Formula	Symmetry	System	Method	Result
triclinic PbMg$_{3}$Cd$_{8}$Te$_{12}$	No. 1	start: r²SCAN	GW (G0W0@r2SCAN)	theoretical band gap 1.70 eV
monoclinic MoSi$_{31}$	No. 8	-	DFT-r2SCAN	formation energy 0.10 eV per atom